DFT results

formula, system, method, remark, result
amorphous HfO2 with 6.7 OH per nm², "reaction C6H6N* + H2O → aniline + OH* at a full inhibitor layer of aniline (bound by aniline + OH* → C6H6N* + H2O; 4.2 per nm²), 1.19 nm² cell", rev-vdW-DF2//r²SCAN+rVV10, r2SCAN+rVV10 missed its lab check on layers' densities and losses; one patch of a glass that a learned potential made, "reaction energy with the products still adsorbed, referenced to the separated reactants -0.60 eV; ΔE_r for non-interacting reactants going to non-interacting products -0.23 eV; product desorption energy 0.37 eV"
"TiN (100), bare", "reaction ZnEt2 → ZnEt* + Et* (ZnEt2 = diethylzinc) at a full inhibitor layer of butanethiol (bound by BuSH → C4H9S* + ½ H2; 5.6 per nm²), less one molecule per cell,, 1.78 nm² surface unit cell", rev-vdW-DF2//r²SCAN+rVV10, "not checked against measurements; other bonds change too; the inhibitors move aside, over an unknown barrier; the reference layer relaxed to a lower form", "reaction energy with the products still adsorbed, referenced to the separated reactants 0.17 eV"
bare Ru(0001), "reaction [C4H9S]* + AlH3(NMe3) → H* + [C4H9S]AlH2(NMe3)* (AlH3(NMe3) = trihydrido(trimethylamine)aluminium) at a full inhibitor layer of butanethiol (bound by BuSH → C4H9S* + ½ H2; 5.7 per nm²), less one molecule per cell,, 1.57 nm² cell", rev-vdW-DF2//r²SCAN+rVV10, not checked against measurements; other bonds change too, "reaction energy with the products still adsorbed, referenced to the separated reactants -2.22 eV; ΔE_r for non-interacting reactants going to non-interacting products 0.63 eV"
bare Cu(111), "reaction Ir(MeCp)(chd) → C12H14Ir* + H* (by C-H scission; Ir(MeCp)(chd) = (1,3-cyclohexadiene)(methylcyclopentadienyl)iridium), 0.88 nm² cell", optB88-vdW//r²SCAN+rVV10, not checked against measurements, "ΔE_r for forming the adsorbed products from the non-interacting reactants, with the surface annealed -0.42 eV"
amorphous SiO2 with 4.1 OH per nm², "reaction [C4H12NSi]* + CoCp(CO)2 → [C4H12NSi]Co(C5H5)(CO)* + CO (CoCp(CO)2 = dicarbonyl(cyclopentadienyl)cobalt) at a full inhibitor layer of bis(dimethylamino)dimethylsilane (bound by SiMe2(NMe2)2 + H* → SiC4H12N* + C2H7N; 2.1 per nm²), less one molecule per cell,, 1.45 nm² cell", HSE06-D3(BJ)//r²SCAN+rVV10, not checked against measurements; one patch of a glass that a learned potential made; the reference layer relaxed to a lower form; the slab has a lower form, "reaction energy with the products still adsorbed, referenced to the separated reactants 1.02 eV; ΔE_r for non-interacting reactants going to non-interacting products 1.15 eV"
amorphous Al₂O₃ with 7.2×10¹⁴ OH/cm², "reaction [C8H17O3P]H* + MoO2Cl2 → [C8H17O3P]MoO2Cl* + HCl at a full inhibitor layer of octylphosphonic acid (bound by OctPO3H2 → OctPO3H2*; 4.5 per nm²), 1.11 nm² surface unit cell", HSE06-D3(BJ)//r²SCAN+rVV10, not checked against measurements; a chelated product may be lower; one patch of a glass that a learned potential made; the reference layer relaxed to a lower form; the slab has a lower form, ΔE_r for non-interacting reactants going to non-interacting products 1.09 eV
bare W(110), "reaction C8H20NSi* → CH2* + C7H18NSi* at a full inhibitor layer of (tert-butyl)(dimethylamino)dimethylsilane (bound by SiMe2(tBu)(NMe2) → SiC8H20N* + ½ H2; 2.0 per nm²), 1.48 nm² cell", optB88-vdW//r²SCAN+rVV10, r2SCAN+rVV10 missed its lab check on layers' densities and losses; the products may lie far above their lowest places, ΔE_rxn (adsorbed products) 0.27 eV